DFT results

## ZrTiMoRh (space group P4mm)
r²SCAN results
average partial charge on zirconium by Bader partitioning: 1.31 e
average partial charge on titanium by Bader partitioning: 1.25 e
average partial charge on molybdenum by Bader partitioning: -1.09 e
average partial charge on rhodium by Bader partitioning: -1.48 e

## Pt2Ag8Au (space group C2/m)
r²SCAN results
average partial charge on platinum by Bader partitioning: -0.39 e
average partial charge on silver by Bader partitioning: 0.14 e
average partial charge on gold by Bader partitioning: -0.33 e

## LaMoFe11 (space group Imm2)
r²SCAN results
average partial charge on lanthanum by Bader partitioning: 1.36 e
average partial charge on molybdenum by Bader partitioning: 0.24 e
average partial charge on iron by Bader partitioning: -0.15 e

## CdInF5 (space group C2/c)
r²SCAN results
average partial charge on cadmium by Bader partitioning: 1.56 e
average partial charge on indium by Bader partitioning: 2.22 e
average partial charge on fluorine by Bader partitioning: -0.76 e

## AlCrMoO6 (space group P4_2nm)
r²SCAN+U results
average partial charge on aluminum by Bader partitioning: 2.60 e
average partial charge on chromium by Bader partitioning: 1.93 e
average partial charge on molybdenum by Bader partitioning: 2.97 e
average partial charge on oxygen by Bader partitioning: -1.25 e

## Cu3Nb(PO4)4 (space group Pm)
r²SCAN results
average partial charge on copper by Bader partitioning: 1.42 e
average partial charge on niobium by Bader partitioning: 2.92 e
average partial charge on phosphorus by Bader partitioning: 3.86 e
average partial charge on oxygen by Bader partitioning: -1.41 e

## ScMgIrPt (space group F-43m)
r²SCAN results
average partial charge on scandium by Bader partitioning: 1.65 e
average partial charge on magnesium by Bader partitioning: 1.62 e
average partial charge on iridium by Bader partitioning: -1.66 e
average partial charge on platinum by Bader partitioning: -1.61 e

## Au2O(SeO3)2 (space group Pba2)
r²SCAN+rVV10 results
average partial charge on gold by Bader partitioning: 1.26 e
average partial charge on selenium by Bader partitioning: 2.10 e
average partial charge on oxygen by Bader partitioning: -0.96 e

## Y8CuGa2 (space group C2/m)
r²SCAN results
average partial charge on yttrium by Bader partitioning: 0.95 e
average partial charge on copper by Bader partitioning: -2.53 e
average partial charge on gallium by Bader partitioning: -2.52 e

## Fe13Co3 (space group P4/mmm)
r²SCAN results
average partial charge on iron by Bader partitioning: 0.06 e
average partial charge on cobalt by Bader partitioning: -0.26 e

## CaAg10Al2 (space group Fmmm)
r²SCAN results
average partial charge on calcium by Bader partitioning: 1.46 e
average partial charge on silver by Bader partitioning: -0.34 e
average partial charge on aluminum by Bader partitioning: 0.97 e

## Cr(PO4)(OH) (space group P-1)
r²SCAN+U results
average partial charge on chromium by Bader partitioning: 2.18 e
average partial charge on hydrogen by Bader partitioning: 0.64 e
average partial charge on phosphorus by Bader partitioning: 3.89 e
average partial charge on oxygen by Bader partitioning: -1.34 e

## TlBi3O4Cl2 (space group Amm2)
r²SCAN+rVV10 results
average partial charge on thallium by Bader partitioning: 0.74 e
average partial charge on bismuth by Bader partitioning: 1.89 e
average partial charge on oxygen by Bader partitioning: -1.22 e
average partial charge on chlorine by Bader partitioning: -0.76 e

## CaBi2NbO8 (space group Cmmm)
r²SCAN results
average partial charge on calcium by Bader partitioning: 1.62 e
average partial charge on bismuth by Bader partitioning: 2.44 e
average partial charge on niobium by Bader partitioning: 2.87 e
average partial charge on oxygen by Bader partitioning: -1.17 e

## NH4Ga(NH3)F4 (space group C2/m)
r²SCAN+rVV10 results
average partial charge on gallium by Bader partitioning: 2.13 e
average partial charge on nitrogen by Bader partitioning: -1.18 e
average partial charge on hydrogen by Bader partitioning: 0.48 e
average partial charge on fluorine by Bader partitioning: -0.79 e

## C11H14ClNO2 (space group P2_1)
r²SCAN+rVV10 results
average partial charge on carbon by Bader partitioning: 0.22 e
average partial charge on hydrogen by Bader partitioning: 0.12 e
average partial charge on oxygen by Bader partitioning: -1.23 e
average partial charge on nitrogen by Bader partitioning: -1.32 e
average partial charge on chlorine by Bader partitioning: -0.26 e

## Ca2ZrPt3Ge4 (space group P-4m2)
r²SCAN results
average partial charge on calcium by Bader partitioning: 1.44 e
average partial charge on zirconium by Bader partitioning: 1.56 e
average partial charge on platinum by Bader partitioning: -1.31 e
average partial charge on germanium by Bader partitioning: -0.13 e

## YAgGe2S6 (space group C2/c)
r²SCAN results
average partial charge on silver by Bader partitioning: 0.49 e
average partial charge on yttrium by Bader partitioning: 2.07 e
average partial charge on germanium by Bader partitioning: 1.44 e
average partial charge on sulfur by Bader partitioning: -0.91 e

## Ba2MnSe2F2 (space group P-4m2)
r²SCAN results
average partial charge on barium by Bader partitioning: 1.59 e
average partial charge on manganese by Bader partitioning: 1.06 e
average partial charge on selenium by Bader partitioning: -1.26 e
average partial charge on fluorine by Bader partitioning: -0.85 e

## Ni4PdPt4 (space group I4/mmm)
r²SCAN results
average partial charge on nickel by Bader partitioning: 0.38 e
average partial charge on palladium by Bader partitioning: -0.11 e
average partial charge on platinum by Bader partitioning: -0.36 e

## Er2Co2Al (space group Immm)
r²SCAN results
average partial charge on erbium by Bader partitioning: 1.37 e
average partial charge on cobalt by Bader partitioning: -1.57 e
average partial charge on aluminum by Bader partitioning: 0.40 e

## Cs2FeO4 (space group Pnma)
r²SCAN+U results
average partial charge on cesium by Bader partitioning: 0.90 e
average partial charge on iron by Bader partitioning: 1.86 e
average partial charge on oxygen by Bader partitioning: -0.91 e

## YPtAu (space group I4mm)
r²SCAN results
average partial charge on yttrium by Bader partitioning: 1.80 e
average partial charge on platinum by Bader partitioning: -1.06 e
average partial charge on gold by Bader partitioning: -0.74 e

## Mg3Ga12Sn (space group P4/mmm)
r²SCAN results
average partial charge on magnesium by Bader partitioning: 1.58 e
average partial charge on gallium by Bader partitioning: -0.40 e
average partial charge on tin by Bader partitioning: 0.10 e

## SrIn2Sn (space group P2_1/m)
r²SCAN results
average partial charge on strontium by Bader partitioning: 1.40 e
average partial charge on indium by Bader partitioning: -0.35 e
average partial charge on tin by Bader partitioning: -0.69 e

## Sr3Zn2Ga3 (space group Cmcm)
r²SCAN results
average partial charge on strontium by Bader partitioning: 1.30 e
average partial charge on zinc by Bader partitioning: -0.52 e
average partial charge on gallium by Bader partitioning: -0.95 e

## LaMgAu4Zn2 (space group R-3m)
r²SCAN results
average partial charge on lanthanum by Bader partitioning: 1.71 e
average partial charge on magnesium by Bader partitioning: 1.63 e
average partial charge on gold by Bader partitioning: -1.05 e
average partial charge on zinc by Bader partitioning: 0.42 e

## Sc6NiSe2 (space group P-62m)
r²SCAN results
average partial charge on scandium by Bader partitioning: 1.13 e
average partial charge on nickel by Bader partitioning: -3.20 e
average partial charge on selenium by Bader partitioning: -1.79 e

## Zr2Bi (space group C2/m)
r²SCAN results
average partial charge on zirconium by Bader partitioning: 0.64 e
average partial charge on bismuth by Bader partitioning: -1.29 e

## C18H10Cl2N2 (space group P21/c)
r²SCAN+rVV10 results
average partial charge on carbon by Bader partitioning: 0.09 e
average partial charge on hydrogen by Bader partitioning: 0.16 e
average partial charge on nitrogen by Bader partitioning: -1.34 e
average partial charge on chlorine by Bader partitioning: -0.25 e

## SrSnGe (space group P3m1)
r²SCAN results
average partial charge on strontium by Bader partitioning: 1.37 e
average partial charge on tin by Bader partitioning: -0.40 e
average partial charge on germanium by Bader partitioning: -0.97 e

## BaSrAgAu (space group Amm2)
r²SCAN results
average partial charge on barium by Bader partitioning: 1.15 e
average partial charge on strontium by Bader partitioning: 1.32 e
average partial charge on silver by Bader partitioning: -1.04 e
average partial charge on gold by Bader partitioning: -1.43 e